Simulation summary

Within r2SCAN+rVV10, BaGaP2N5 in P212121 is found to have a K$_0$ of 165 GPa.
Within r2SCAN+rVV10, rhombohedral NaVO$_3$ (sodium vanadium oxide) in No. 148 is found to have a K$_0$ of 99 GPa.